DFT results

PtCoO2(01-12) [R-3m]/Ge(110) [Fd-3m] | r²SCAN+rVV10 with HSE06 band edges (remark: this method failed a lab check: a barrier's change between two metals on one substrate) | electron barrier 0.600 eV | hole barrier 0.0709 eV
Tl(0001)–monolayer MoS2 interface | r²SCAN+rVV10 with HSE06 band edges (remark: this method failed a lab check: a barrier's change between two contacts, against spectra) | electron barrier 0.219 eV | hole barrier 1.86 eV
IrO2 on Si(110) | r²SCAN with HSE06 band edges (remark: this method failed a lab check: a barrier's change between two nitrides or other such compounds on Si or Ge) | electron barrier 0.360 eV | hole barrier 0.759 eV
Al(111) [Fm-3m]/CaCd2P2(0001) [P-3m1] | r²SCAN+rVV10 with HSE06 band edges (remark: this method failed a lab check: a barrier's change between two metals on one substrate) | electron barrier 1.23 eV | hole barrier 0.384 eV
Fm-3m TiN(100) on R3c LiNbO3(11-20) | r²SCAN+rVV10 with HSE06 band edges (remark: this method failed a lab check: a barrier's change between two metals on one substrate) | electron barrier 0.779 eV | hole barrier 4.26 eV
LaPd3(100) [Pm-3m]/Ag2SiS3(001) [P21/c] | r²SCAN+rVV10 with HSE06 band edges (remark: this method failed a lab check: a barrier's change between two metals on one substrate) | electron barrier 0.961 eV | hole barrier 1.55 eV
Pa(110) [I4/mmm]/LaBO3(011) [Pnma] | r²SCAN+rVV10 with HSE06 band edges (remark: this method failed a lab check: a barrier's change between two metals on one substrate) | electron barrier 1.58 eV | hole barrier 5.15 eV
HfB2 on CdTe(110) | r²SCAN with HSE06 band edges (remark: this method failed a lab check: a barrier's change between two contacts on one III–V crystal; this method failed a lab check: a barrier's change between two nitrides or other such compounds on Si or Ge) | electron barrier -0.156 eV | hole barrier 1.40 eV
Fm-3m Pd(111) on R-3m B6As(10-11), fit 2 | r²SCAN+rVV10 with HSE06 band edges (remark: this method failed a lab check: a barrier's change between two metals on one substrate) | electron barrier 1.80 eV | hole barrier 1.59 eV
ScGe(010) [Cmcm]/SrTiO3(100) [Pm-3m] | r²SCAN+rVV10 with HSE06 band edges (remark: this method failed a lab check: a barrier's change between two metals on one substrate) | electron barrier 0.162 eV | hole barrier 3.17 eV
Hf5Ge3 contact on SiGe(110) | r²SCAN with HSE06 band edges | electron barrier 0.395 eV | hole barrier 0.640 eV
V(111) [Im-3m]/WS2(0001) [P63/mmc] | r²SCAN+rVV10 with HSE06 band edges (remark: this method failed a lab check: a barrier's change between two metals on one substrate) | electron barrier 0.626 eV | hole barrier 0.878 eV
Cmcm SrSn(010) on I4/mcm CsN3(101) | r²SCAN+rVV10 with HSE06 band edges (remark: this method failed a lab check: a barrier's change between two metals on one substrate) | electron barrier 0.482 eV | hole barrier 4.92 eV
Ti(0001) [P63/mmc]/Ba2CaWO6(101) [I4/m] | r²SCAN+rVV10 with HSE06 band edges (remark: this method failed a lab check: a barrier's change between two metals on one substrate) | electron barrier 0.0422 eV | hole barrier 4.20 eV
P-6m2 TaN(10-10) on Ia-3 In2O3(110) | r²SCAN+rVV10 with HSE06 band edges (remark: this method failed a lab check: a barrier's change between two metals on one substrate) | electron barrier -0.492 eV | hole barrier 3.10 eV
amorphous ScTaO4 on 4H-SiC | r²SCAN with hybrid band edges (remark: a learned potential made the glass; this method failed a lab check: barrier for electrons) | electron barrier 0.442 eV